First-principles data

r²SCAN with semicore states run on amorphous phase of InGaZnO₄ (3 K/ps quench), 96 O atoms, quenched sample no. 5, free of defects (remark: such values missed their lab check; a learned potential made the glass) finished: ¹⁷O C_Q magnitude averaged over all sites = 3.76 MHz, average magnitude of C_Q(¹⁷O) for the 50 O atoms bonded to 3 metals = 4.56 MHz, average magnitude of C_Q(¹⁷O) for the 45 O atoms bonded to 4 metals = 2.90 MHz